GGA-PBEsol run on amorphous SiO₂ surface carrying 4.1 × 10¹⁴ OH/cm², band of the umbrella of CH3 bonded to N (one mode per cell) at the reacting site after the step (O)2Hf(NEtMe)2* + H2O → (O)2Hf(NEtMe)(OH)* + HNEtMe (earlier: Hf(NEtMe)4 binds at O-H and loses NEtMe as HNEtMe, then the grafted group loses NEtMe as HNEtMe to another O-H), 1.5 nm² cell (remark: such values missed their lab check in r2SCAN+rVV10; one small patch, and a learned potential made the glass; the product may have lower forms) finished: harmonic frequency ω = 1377 cm⁻¹
GGA-PBEsol run on bare Ge(100), with buckled dimers (p(2×2)), band of the skeletal bend at Ge bonded to three Ge and N (one mode per cell) at the reacting site after the step Hf(NEtMe)4 → Hf(NEtMe)3* + NEtMe*, 1.3 nm² cell (remark: another conformer than in r2SCAN+rVV10; the product may have lower forms) finished: harmonic frequency ω = 303 cm⁻¹